Calculated properties

compound  symmetry  system  method  result
Hf$_2$PbBaO$_6$  Pmm2, #25  +2.4% uniaxial deformation along [001]  HSE06@PBE  theoretical energy band gap 4.95 eV
Ga2SeTe2  -  sheet  PBE  formation enthalpy -0.21 eV atom⁻¹